OFR2 gives a neutral C vacancy (site 5 of 5) in Si8C7Ge [Pmm2] (64-atom cell) a density of states within about 0.4 eV of the Fermi level of 0.090 states/eV per atom. sX-LDA gives a Rb$_{2}$Te$_{5}$(110) slab [C2/m, No. 12] (13.5 Å slab) (remark: doubtful: it includes the strain energy of another functional's geometry) a surface energy of 0.17 J/m². r2SCAN+rVV10 predicts that a Ti atom occupying a Sc lattice site (TiSc) in Heusler ScNi$_{2}$Ga (site fraction 1/8) has a density of states within about 0.4 eV of the Fermi level of 0.630 states/eV per atom. r2SCAN+SOC predicts that ZrRuRhGa [F$\bar{4}$3m, No. 216] (remark: doubtful: it includes the strain energy of another functional's geometry) has an energy of formation of -0.84 eV per atom. PBEsol predicts that the (100) surface of WNiAl [Cmmm] (8.1 Å film) has a surface energy of 2.50 J/m². HSE06 predicts that Zn substituting for Tl in TlCdCl3 [Imma] (1 in 6) has a calculated widest gap near the Fermi level of 3.151 eV and a calculated gap between filled and empty levels of 0.000 eV. DD-RSH-CAM predicts that Ba$_{2}$LaNbO$_{6}$ [C2/m, No. 12] has a calculated widest gap near the Fermi level of 5.785 eV and a calculated gap between filled and empty levels of 5.785 eV. AM05 gives a neutral Se antisite on the Hg site (SeHg) (site 3 of 3) in Cd$_{2}$Hg$_{3}$ZnSe$_{6}$ [P3m1, No. 156] (supercell size: 36 atoms, reference: pure elements) (remark: doubtful: it includes the strain energy of another functional's geometry) a defect formation energy of 1.74 eV. PET-OMAD-S (machine-learned potential) gives a Nb$_{5}$V(110) slab [C2/m, No. 12] (9.2 Å slab) a surface energy of 2.41 J/m². MACE-MPA-0 (machine-learned potential) predicts that a TiVMoCo(110) slab [F$\bar{4}$3m, No. 216] (8.4 Å slab) has a surface energy of 2.35 J/m². PBEsol gives the neutral Ir vacancy (VIr) in IrB$_{3}$ [P6$_{3}$/mmc, No. 194] (simulation box of 32 atoms) a density of states within about 0.4 eV of the Fermi level of 0.316 states/eV per atom. SCAN+rVV10 gives a neutral Ag vacancy in CoAg3C6N6 [P-31m] (32-atom cell, from the pure elements) (remark: doubtful: it includes the strain energy of another functional's geometry) a defect formation energy of 2.23 eV.